Computed values

compound, system, method, remark, Bader partial charge q of tantalum (ground state) [e]
amorphous Al2O3 between TaN(001) electrodes with 4.8 more O per nm², Ta atom (bonded to 5 N at 2.05 to 2.18 Å; 2.2 Å from the defect's centre; in the electrode's outer plane) at an O vacancy (2.0 Å into the amorphous Al2O3 from the electrode's outer plane) in a stack, r2SCAN, "one small model of the interface; the stack has a lower, rebuilt form; includes a wider rearrangement of the stack", 2.16